Computed values

| crystal | system | theory | remark | adsorption energy relative to that on the clean surface (positive = destabilized) [eV] |
|---|---|---|---|---|
| (CH3)2NNH2(ads) on Ru(0001) at a preadsorbed dmpd coverage of 1.3 nm⁻² | 1.59 nm² cell, dmpd: 2,4-dimethylpentadienyl | RPBE//rev-vdW-DF2 | the same calculation in rev-vdW-DF2 missed its lab check on clean surfaces; the clean surface's cell may differ in width | 0.34 |
| C2H5 coadsorbed with acac on Rh(111) (acac preadsorbed at 1.9 nm⁻²) | 1.57 nm² cell, acac: acetylacetonate | RPBE//rev-vdW-DF2 | the same calculation in rev-vdW-DF2 missed its lab check on clean surfaces; the clean surface's cell may differ in width | 0.21 |
| chd adsorbed on Mo(110) precovered with 1.7 PhEt per nm² | 1.75 nm² cell, PhEt: ethylbenzene, chd: 1,3-cyclohexadiene | optB88-vdW//rev-vdW-DF2 | the same calculation in rev-vdW-DF2 missed its lab check on clean surfaces; the search may have missed a lower arrangement of the layer; the clean surface's cell may differ in width | 0.33 |
| SiH3CH3 adsorbed on Si-terminated MnP-type RhSi(011) (axes b < a < c) precovered with 8.8 Cl per nm² | simulation cell of 1.58 nm² in the surface plane | RPBE//rev-vdW-DF2 | the same calculation in rev-vdW-DF2 missed its lab check on clean surfaces; a pose with a barely broken bond is lower; an adsorbed state may be short-lived; it binds differently on the clean surface | -0.03 |
| Co(CH2CHCH2)(CO)3 on Co/Si-terminated CoSi(100) with 5.1 preadsorbed CH3 per nm² | simulation cell of 1.56 nm² in the surface plane | r²SCAN+rVV10//rev-vdW-DF2 | the same calculation in rev-vdW-DF2 missed its lab check on clean surfaces; the energy of spin polarization is rev-vdW-DF2's; an adsorbed state may be short-lived; the slab's lower magnetic state isn't used | 1.03 |
| ScCp3 adsorbed on Al/Sc-terminated Al3Sc(111) precovered with 10.3 Sc per nm² | simulation cell of 2.03 nm² in the surface plane | RPBE//rev-vdW-DF2 | the same calculation in rev-vdW-DF2 missed its lab check on clean surfaces; an adsorbed state may be short-lived; it may split as it lands; it binds differently on the clean surface | -0.57 |
| H2O adsorbed on Al/Rh-terminated RhAl(110) precovered with 6.9 Al(CH3) per nm² | 1.01 nm² cell | RPBE//rev-vdW-DF2 | the same calculation in rev-vdW-DF2 missed its lab check on clean surfaces; it binds differently on the clean surface | 0.17 |
| adsorbed Ti(CH3)Cl3 on the silicon-terminated (111) surface of C54-phase TiSi2 already bearing 5.9 iodine adatoms per square nanometer | simulation cell of 1.36 nm² in the surface plane | RPBE//rev-vdW-DF2 | the same calculation in rev-vdW-DF2 missed its lab check on clean surfaces; an adsorbed state may be short-lived; the layer has a lower arrangement that the search missed; it binds differently on the clean surface | 0.38 |
| SiHI2 adsorbed on the Si-terminated Mo3Si(110) surface pre-covered by 5.9 O nm⁻² | simulation cell of 1.35 nm² in the surface plane | r²SCAN+rVV10//rev-vdW-DF2 | the same calculation in rev-vdW-DF2 missed its lab check on clean surfaces; the layer rearranges into a higher form than its reference, and a lower one may exist; an adsorbed state may be short-lived | 0.18 |
| Cu(hfac)(vtms) adsorbed on Al-terminated θ-CuAl2(001) precovered with 13.7 H per nm² | 1.83 nm² cell, hfac: hexafluoroacetylacetonate, vtms: vinyltrimethylsilane, SiC5H12 | r²SCAN+rVV10//rev-vdW-DF2 | the same calculation in rev-vdW-DF2 missed its lab check on clean surfaces; the surface itself rearranges; the layer rearranges into a higher form than its reference, and a lower one may exist; it may split as it lands; may include a further rebuilding of the surface; it binds differently on the clean surface | 0.85 |
| AlH(CH3)2* on Al-terminated RuAl(100) at a preadsorbed EtCp coverage of 2.5 nm⁻² | simulation cell of 1.61 nm² in the surface plane | r²SCAN+rVV10//rev-vdW-DF2 | the same calculation in rev-vdW-DF2 missed its lab check on clean surfaces; the layer rearranges into a higher form than its reference, and a lower one may exist; the search may have missed a lower arrangement of the layer; the clean surface's cell may differ in width | 0.68 |
| CH3CHOH adsorbate on Ir(111) with a preadsorbed Me-amd density of 2.5 nm⁻² | 1.61 nm² cell, Me-amd: N,N'-dimethylacetamidinate | rev-vdW-DF2 | this method missed its lab check on clean surfaces; the clean surface's cell may differ in width | 0.22 |